{"formula": "Cs2LiInF6", "sg": "P-3m1", "xc": "PET-OMAD-S (machine-learned potential)", "volume per atom [Å³/atom]": 18.3}
{"formula": "Ga2CuAgTe3S", "sg": "#8", "xc": "r²SCAN+SOC", "remark": "doubtful: it includes the strain energy of another functional's geometry", "E_form [eV per atom]": -0.37}